Computed values

Task: estimate the GGA-PBEsol result for Ta-site Ag (Ag_Ta) in tantalum arsenide (TaAs) in I4₁md, No. 109 (1 in 18).
Answer: substitution energy 3.4 eV

Task: estimate the GGA-PBEsol result for intermetallic LaAu₄AgGa₂ in R3̄m, No. 166.
Answer: min. optical phonon freq. at Γ (imag. as negative) 49.17 1/cm